Simulation summary

Crystal & Symmetry & Case & Method & Surface energy σ [J/m²] \\
\hline
PaC$_2$ & I4/mmm & (001)-oriented surface, top layer C, then Pa & DFT (r2SCAN) & 1.71 \\